DFT results

| Crystal | Symmetry | Case | Functional | Remark | Result |
|---|---|---|---|---|---|
| ordered Mg$_{0.5}$Cd$_{0.25}$Zn$_{0.25}$Se | I$\bar{4}$2m | substitutional iodine impurity at the selenium site, substituted fraction x = 1/16 | HSE | - | calculated largest energy gap near the Fermi level 2.460 eV; calculated energy separation between the highest filled and lowest empty states 0.000 eV |
| CaAsSe$_3$ | P1 | substitutional sulfur impurity at the arsenic site (site 1 of 2), substituted fraction x = 1/6 | HSE | doubtful | calculated largest energy gap near the Fermi level 0.469 eV |
| Sn$_3$Ge$_3$Se$_5$Te | P3m1 | neutral vacancy on the tin sublattice (site 1 of 3), cell size N$_{atoms}$ = 36 | HSE | - | calculated largest energy gap near the Fermi level 0.303 eV; calculated energy separation between the highest filled and lowest empty states 0.000 eV |
| antifluorite sodium selenide | Fm$\bar{3}$m | - | GW (G₀W₀@PBE) | - | calculated largest energy gap near the Fermi level 3.625 eV; calculated energy separation between the highest filled and lowest empty states 3.625 eV |